Calculated properties

| Crystal | Space group | System | Method | Remark | Result |
|---|---|---|---|---|---|
| cubic Al2Au | Fm-3m | freestanding 0.21-nm-thick (110)-oriented thin film, 1 monolayer, 300 K, transport along [001] | RPBE on rescaled r2SCAN geometries | not checked against measurements | ballistic conductance normalised to width 3.74 G₀/nm; ballistic conductance per unit area 1.35 ×10¹⁵ S/m²; bulk-normalized ballistic conductance per area 1.85; ratio of electrical conductivity to that of the bulk for a common constant relaxation time 1.30 |
| cubic AlRu | Pm-3m | randomly distributed Sb_Al substitutional defects, c = 25.0/100 per lattice site, or 50% relative to Al sites only | LDA on PBEsol geometries | - | Fermi-level DOS per atom 0.18 states/(eV atom) |
| SiH2Cl adsorbed on Si-terminated TaSi2(10-12) precovered with 7.9 Br per nm² | - | 1.53 nm² cell | RPBE//rev-vdW-DF2 | the same calculation in rev-vdW-DF2 missed its lab check on clean surfaces; the surface itself rearranges; the layer rearranges into a higher form than its reference, and a lower one may exist; an adsorbed state may be short-lived; the layer has a lower arrangement that the search missed; may include a further rebuilding of the surface | formation energy taking SiH4(g), HCl(g) and H2(g) as reference states 0.45 eV; adsorption energy penalty vs. the clean surface (positive = weaker binding) 1.44 eV |
| Co-decorated Σ9 (221)[1-10] symmetric tilt grain boundary in fcc Ir | - | substitutional at Ir site, 1.13 solute atoms/nm² | r2SCAN + Landauer transport | this method missed its lab check on pure metals' clean boundaries; what a magnetic solute adds depends strongly on the functional; may not be converged | spin-up areal resistance 1.43 fΩ m²; spin-down resistance-area product 1.34 fΩ m² |
| Pd2Si | P-62m | interstitial Cr | RPBE on r2SCAN geometries | not checked against measurements | dissolution energy of Cr, referenced to bulk Cr 1.21 eV |
| zinc-blende CdTe | - | Ta-on-Cd substitution (Ta_Cd), defect charge of +3 | r2SCAN meta-GGA | such values missed their lab check, which had only other elements | average change in tellurium 3d binding energy from its perfect-crystal value for 4 atoms 2.6 Å from the defect center (initial-state approximation) 1.21 eV; average change in cadmium 3d binding energy from its perfect-crystal value for 11 atoms 4.8 Å from the defect center (initial-state approximation) 0.85 eV |
| an extra Zn atom in amorphous GeO2 | - | charge +1, Fermi level at mid-gap, mean over cells' lowest sites | PBEsol on r2SCAN geometries | not checked against measurements; a learned potential made the glass; charge or spin leaves the guest in some cells | E_sol (ref. bulk Zn) -0.08 eV; dissolution energy with respect to a free Zn atom -1.66 eV |
| amorphous GaZnO_x (Ga/Zn = 1/5) | - | O atom (bonded to 4 Zn; 3.34 Å from the defect) at an O vacancy holding one H (charge -1; as H on metal; the missing O was bonded to 1 Ga and 3 Zn; nearest metals Ga at 1.6 Å, Zn at 1.7 Å, Zn at 2.1 Å, Zn at 2.2 Å and Zn at 3.0 Å) | LAK on r2SCAN geometries | such values missed their lab check; a learned potential made the glass; it may ionize in a larger cell; metals trap two of the electrons, and in HSE06 such forms are almost never as stable as charge +1 | C_Q (e²qQ/h) of ¹⁷O -1.28 MHz |
| hexagonal Ru | P63/mmc | Mn_Ru + C_i defect complex, 96-site cell, d_pair = 1.97 Å, 4 host neighbors in common, CN(C–Ru) = 5 | r2SCAN meta-GGA | - | change in total relaxation volume on association of the two defects -0.9 Å^3; maximum host-atom displacement 0.11 Å; Bader charge on Mn 0.76 e; nearest Mn–Ru separation 2.55 Å; off-center displacement of Mn 0.13 Å; Bader charge on C -0.92 e |
| one H trapped in an O vacancy in amorphous SnO2 | - | site mean | HSE06 hybrid DFT | a learned potential made the glass; not checked against measurements | reaction energy per H for filling the vacancy from H2 gas (negative = favorable), charge state 0 when empty and +1 when filled, Fermi level at the CBM -0.60 eV; reaction energy per H for filling the vacancy from H2 gas (negative = favorable), charge state +2 when empty and +1 when filled, Fermi level at the CBM 0.29 eV |
| a-In–Ga–Zn–O with cation ratio In:Ga:Zn = 4:2:3 | - | O vacancy holding one H (charge 0; as H on metal; the missing O was bonded to 2 In and 1 Zn; nearest metals Zn at 1.8 Å, In at 1.8 Å, In at 3.3 Å, Ga at 3.5 Å and In at 3.5 Å) | HSE06 on r2SCAN geometries | not checked against measurements; a learned potential made the glass; it may ionize in a larger cell; this form is never the stable one in HSE06 | standard deviation of the full EPR spectrum due to In, Ga and H hyperfine splittings 497.5 mT; standard deviation σ of the entire In, Ga and H hyperfine pattern in ESR after removing the nucleus with the largest contribution 19.0 mT; participation ratio P of the spin distribution (~170-atom cell, whole cell = 1) 0.033 |
| shorted capacitor of polar (Pca21) ZrO2 (001) on Ti-ended TiN(111) and under Mo(110) | - | 8 cation planes thick, rock-salt TiN and bcc Mo strained to fit the film, abrupt single-domain model, polarization counted from cubic fluorite, polarized toward the top interface | r2SCAN+rVV10 | not checked against measurements | out-of-plane polarization change ΔPz from cubic fluorite to the film-center structure at zero field 59.5 μC/cm2; displacement field D in the middle of the film 61.2 μC/cm2; mid-film ε⊥ (vs. bulk clamped to the film's in-plane lattice) -0.2 %; avg. out-of-plane polar cation–anion offset (bulk) 0.29 Å |
| amorphous-phase Ga2O3 | - | O atom (bonded to 3 Ga; to 4 Ga without the defect; 2.73 Å from the defect) at an O vacancy (charge 0; the missing O was bonded to 3 Ga; nearest metals Ga at 1.6 Å, Ga at 1.7 Å, Ga at 1.8 Å, Ga at 3.2 Å and Ga at 3.4 Å) | LAK on r2SCAN geometries | such values missed their lab check; a learned potential made the glass | C_Q (e²qQ/h) of ¹⁷O 3.98 MHz |
| hydroxylated anatase TiO2(001), with 4.7 terminal OH per nm² | - | O atom (in C6H18N3O3Ti; bonded to O and C, and to Ti of the surface) of the adsorbed product of the step O-Ti(NMe2)3* + O3 → O-Ti(NMe2)2(NMeCH2-OOOH)* (earlier: Ti(NMe2)4 binds at O-H and loses NMe2 as HNMe2), coverage 0.78 per nm² | PBEsol ΔSCF on r2SCAN+rVV10 geometries | not checked against measurements; the real surface's full reconstruction is left out; the product may have lower forms; less sure, as electrons probably drifted into a level that the hole pulls down | O 1s core-level shift with respect to O bound to another O in gaseous O3 -3.11 eV |
| wurtzite GaN | - | F–Fe complex (F_N–Fe_Ga), charge +2, spin 5/2, about Cs symmetry, nucleus: Ga with 4 N at 1.93 to 1.97 Å, 3.1 Å from the atom with the most spin, mean of 2 alike | PBEsol on HSE06 geometries | the isotropic part lacks core polarization | A_iso(⁶⁹Ga) 6.94 MHz; anisotropic part (A∥ − a_iso)/2 of the ⁶⁹Ga hyperfine interaction 1.55 MHz |
| gas-phase reaction of Pt(CH3)2(CO)2 with CH3OH giving the oxidative-addition product PtH(CH3O)(CH3)2(CO)2 | - | - | r2SCAN-D4//ωB97X-D3(BJ) | the same calculation in ωB97M-V missed its lab check on activation energies | activation enthalpy ΔH‡ at 298 K for the singlet pathway from isolated reactants 240.0 kJ/mol |
| reactant complex of the gas-phase reaction Ru(C2H5)Cp(CO) + Si(NH2)(OSiH3)3 → RuH(NHSi(OSiH3)3)(C2H5)Cp(CO) | - | singlet; second reactant: a molecular model of an amino group on oxide; surface modeled: silicon oxynitride | r2SCAN-D4//ωB97X-D3(BJ) | not checked against measurements | relative enthalpy at 298 K (vs. separated reactants) -50.6 kJ/mol |
| the gas-phase oxidative addition Rh(Me-amd)(CO)2 + Cl2 → Rh(Me-amd)Cl2(CO)2 | - | Me-amd: N,N'-dimethylacetamidinate | ωB97X-D3(BJ) | a species has a lower, rearranged form; the path may end in a higher isomer of the product | Hirshfeld partial charge on Rh in the reaction product 0.43 e |
| polar orthorhombic (Pca21) HfO2 with Y on 6.25% of the cation sites and compensating vacancies on 1.56% of the O sites | - | clamped to the polar phase's (111) plane at -3% biaxial strain, in its own lowest orientation, one quasi-random Hf30Y2O63 cell | r2SCAN meta-GGA | not checked against measurements | shortest edge length of the pseudo-cubic unit cell 5.020 Å; middle pseudocubic lattice parameter 5.057 Å; longest pseudocubic lattice parameter 5.192 Å |
| bare NiAl(110) | - | ordered monolayer of the thiol C7H8S (R-SH → RS* + ½ H2, R = benzyl), 4.33 molecules per nm², 2 per cell | rev-vdW-DF2 | this kind of calculation missed its lab check; such changes were mostly too negative | work function shift ΔΦ on coating -1.37 eV |
| γ-InSe (R3m) doped with As on 6.25% of the Se sites (1.1×10²¹ cm⁻³) | - | bulk layered, fixed cell of the undoped crystal (r2SCAN+rVV10), periodic neutral dopants, lower-half site (along z) with 3 In nearest neighbors, 3m site, SOC excluded | r2SCAN on r2SCAN+rVV10 geometries | the same calculation in HSE06 missed its lab check; another form is close in energy, and other methods may prefer it | calculated Eg(charged) − Eg(neutral) for the undoped host with as many holes in jellium 0.034 eV; absorption-edge blueshift for the pristine host with as many holes and a uniform compensating background 0.919 eV; hole optical effective mass (undoped host, same hole concentration, jellium background) 0.675 m_0; unscreened plasma energy of the undoped host at the same hole concentration with a jellium background 1.47 eV |
| monoclinic Al7GaN8 | Cm | Ag interstitial (Ag_i), ordered phase of the alloy | r2SCAN with HSE06 band edges | a lower state may be missing; less sure for a partly filled d or f shell; an unsure finite-size correction; the host's gap may be too narrow | double donor level (2+/+) above Ev 0.66 eV; double donor level (2+/+) below Ec 4.57 eV |
| cubic C | Fd-3m | substitutional Co (Co_C), spin-polarized, total moment 0 μB at charge state +1 and 1 μB at charge state 0 | HISS | - | mass-weighted atomic displacement between the relaxed +1 and 0 charge states 0.98 amu^½ Å; maximum atomic displacement between charge states +1 and 0 0.10 Å |
| TiTaN2 | I41/amd | Mg migration by the interstitial mechanism, an ordered alloy | r2SCAN meta-GGA | not checked against measurements; a lower, disordered structure isn't counted | Em along [010] 1.39 eV; migration barrier in all three dimensions 1.55 eV; solution energy at the highest saddle point, relative to bulk Mg 8.80 eV; E_int − E_min, with E_int for the true interstitial and E_min for the lowest-energy form, on a host site 0.69 eV; migration barrier for purely interstitial diffusion, without occupying a host lattice site 0.86 eV |